DFT results

Task: estimate the HSE result for Fr<sub>3</sub>Mn<sub>2</sub>Br<sub>7</sub> in I4/mmm, No. 139.
Answer: maximum absolute local magnetic moment on Mn (atomic-sphere integration) 4.53 Bohr magnetons

Task: estimate the HSE result for K<sub>2</sub>NaAs<sub>2</sub> in C2/c, No. 15.
Answer: maximum absolute local magnetic moment on As (atomic-sphere integration) 0.17 Bohr magnetons

Task: estimate the HSE result for InVF6 in P-31c.
Answer: maximum absolute local magnetic moment on V (atomic-sphere integration) 1.56 Bohr magnetons

Q: What does HSE give for RbUOS2 in P21/m?
A: The maximum absolute local magnetic moment on U (atomic-sphere integration) is 0.80 Bohr magnetons.

Task: estimate the HSE result for Ag3CrCl8 in C222.
Answer: maximum absolute local magnetic moment on Cr (atomic-sphere integration) 2.75 Bohr magnetons, maximum absolute local magnetic moment on Ag (atomic-sphere integration) 0.41 Bohr magnetons and maximum absolute local magnetic moment on Cl (atomic-sphere integration) 0.15 Bohr magnetons

Task: estimate the HSE result for Rb<sub>6</sub>VCl<sub>8</sub> in Fm-3m, No. 225.
Answer: maximum absolute local magnetic moment on V (atomic-sphere integration) 2.56 Bohr magnetons

Task: estimate the HSE result for CrV<sub>2</sub>MoO<sub>6</sub> in R3, No. 146.
Answer: maximum absolute local magnetic moment on Cr (atomic-sphere integration) 2.46 Bohr magnetons, maximum absolute local magnetic moment on Mo (atomic-sphere integration) 1.55 Bohr magnetons and maximum absolute local magnetic moment on V (atomic-sphere integration) 1.52 Bohr magnetons

Task: estimate the HSE result for HgNiPuO6 in C2/c.
Answer: maximum absolute local magnetic moment on Pu (atomic-sphere integration) 1.19 Bohr magnetons, maximum absolute local magnetic moment on Ni (atomic-sphere integration) 0.92 Bohr magnetons and maximum absolute local magnetic moment on O (atomic-sphere integration) 0.18 Bohr magnetons

Task: estimate the HSE result for Ag<sub>2</sub>CuNiO<sub>4</sub> in P2/m, No. 10.
Answer: maximum absolute local magnetic moment on Ni (atomic-sphere integration) 1.20 Bohr magnetons, maximum absolute local magnetic moment on Cu (atomic-sphere integration) 1.06 Bohr magnetons and maximum absolute local magnetic moment on O (atomic-sphere integration) 0.36 Bohr magnetons

Q: What does HSE give for BaCoF4 in Cc?
A: The maximum absolute local magnetic moment on Co (atomic-sphere integration) is 2.62 Bohr magnetons.
Measurements on BaCoF4 (phase not stated) find an ordered moment of 3.4 μB (for Co, 4.7 K, neutron diffraction).

Task: estimate the HSE result for CaPaF<sub>6</sub> in Fm-3m, No. 225.
Answer: maximum absolute local magnetic moment on Pa (atomic-sphere integration) 0.79 Bohr magnetons

Q: What does HSE give for Sr<sub>2</sub>NiPdO<sub>5</sub> in Cmc2<sub>1</sub>, No. 36?
A: The maximum absolute local magnetic moment on Ni (atomic-sphere integration) is 1.62 Bohr magnetons.

Task: estimate the HSE result for Li<sub>4</sub>VBr<sub>6</sub>F in Cm, No. 8.
Answer: maximum absolute local magnetic moment on V (atomic-sphere integration) 1.83 Bohr magnetons

Task: estimate the HSE result for Be<sub>3</sub>Mn<sub>4</sub>Si<sub>3</sub>O<sub>12</sub>S in P-43n, No. 218.
Answer: maximum absolute local magnetic moment on Mn (atomic-sphere integration) 4.12 Bohr magnetons

Task: estimate the HSE result for CsCoVF<sub>6</sub> in P-1, No. 2.
Answer: maximum absolute local magnetic moment on Co (atomic-sphere integration) 2.64 Bohr magnetons and maximum absolute local magnetic moment on V (atomic-sphere integration) 1.53 Bohr magnetons

Task: estimate the HSE result for Cu<sub>3</sub>S<sub>2</sub>F<sub>2</sub> in P2<sub>1</sub>/c, No. 14.
Answer: maximum absolute local magnetic moment on Cu (atomic-sphere integration) 0.65 Bohr magnetons